DFT results

1. amorphous SiO$_{2}$ with 4.1 OH per 100 Å² of surface, reaction O-H* + SiH2(NEt2)2 → O-SiH2(NEt2)* + HNEt2 (SiH2(NEt2)2 = bis(diethylamino)silane), 10 Pa gas pressure, 1.45 nm² cell: transition-state theory on rev-vdW-DF2//r2SCAN+rVV10 (remark: this method missed its lab check on sticking probabilities; one patch of a glass that a learned potential made; the reference surface relaxed to a lower form; the slab has a lower form) log10 of the net rate per site in s⁻¹, ignoring competing reactions (150 °C) 3.9, log10 of the net rate per site in s⁻¹, ignoring competing reactions (250 °C) 2.5, log10 of the net rate per site in s⁻¹, ignoring competing reactions (350 °C) 1.5, log10 of the net rate per site in s⁻¹, ignoring competing reactions (450 °C) 0.7